Computed values

r2SCAN-D4//ωB97X-D3(BJ) predicts that the gas-phase ion-pair formation e⁻ + V(OiPr)2 → V(OiPr)⁺ + OiPr⁻ + e⁻ (remark: not checked against measurements) has a thermochemical threshold energy at 0 K of 9.37 eV. ωB97M-V//ωB97X-D3(BJ) predicts that the gas-phase ion-pair formation e⁻ + Mo(O)Me → MoO⁺ + CH3⁻ + e⁻ (remark: not checked against measurements; a ground state's spin is unsure) has a thermochemical threshold energy at 0 K of 10.37 eV.